Simulation summary

BiInTe2 in R3m, no. 160; r2SCAN+rVV10; volume 34 Å³/atom